First-principles data

Mn2Ni5Si (Pbam, #55), Co replacing Mn (Co(Mn)), 1 of 8 replaced | r2SCAN meta-GGA | substitution energy: 1.11 eV